When ScNiPt<sub>2</sub> intermetallic in #123 is calculated with r²SCAN+SOC, the magnetic anisotropy constant is -0.18 MJ/m³, the magnetic anisotropy energy is -0.068 meV per magnetic atom and the spin magnetisation is 0.12 T.
When Rb<sub>2</sub>ReI<sub>2</sub>Cl<sub>4</sub> in #12 is calculated with r²SCAN+rVV10 shifted to the HSE06 gap, the refractive index at 589 nm (at 9° from c) is 1.99, the refractive index at 589 nm (along b) is 1.99 and the refractive index at 589 nm (nearly perpendicular to the bc plane) is 2.24.
When the calcium indium germanide Ca<sub>2</sub>InGe in #38 is calculated with r2SCAN, the field gradient Vzz (In) is -5.64 ×10²¹ V/m², the field gradient's asymmetry (In) is 0.14, the quadrupole coupling size (In) is 105 MHz, the highest NQR line (In) is 17.5 MHz, the field gradient Vzz (Ge) is -4.04 ×10²¹ V/m² and the field gradient's asymmetry (Ge) is 0.65.
We ran r²SCAN+rVV10 on the cesium samarium manganese selenide CsSmMnSe<sub>3</sub> in #63 and found that its quadrupole coupling size (Mn) is 27.2 MHz and its highest NQR line (Mn) is 8.08 MHz.